Calculated properties

## a-SiO$_{2}$ slab with 4.1 surface OH per nm², reaction O-H* + Mo(NtBu)2(NMe2)2 → O-Mo(NtBu)(NHtBu)(NMe2)2* (Mo(NtBu)2(NMe2)2 = bis(tert-butylimido)bis(dimethylamido)molybdenum), cell footprint 1.45 nm², gas pressure set to 10 Pa
transition-state theory on ωB97M-V//r2SCAN+rVV10 results
remark: r2SCAN+rVV10 missed its lab check on sticking probabilities; a lower path may exist; one patch of a glass that a learned potential made; the adsorbed and transition states count from slightly different forms of the surface; the product can fall back, so it assumes a further step that takes 1 s; the reference surface relaxed to a lower form; the slab has a lower form; with estimated vibrations
log10 of the net rate per site in s⁻¹, ignoring competing reactions (150 °C): -1.7
log10 of the net rate per site in s⁻¹, ignoring competing reactions (250 °C): -5.4
log10 of the net rate per site in s⁻¹, ignoring competing reactions (350 °C): -7.9
log10 of the net rate per site in s⁻¹, ignoring competing reactions (450 °C): -9.7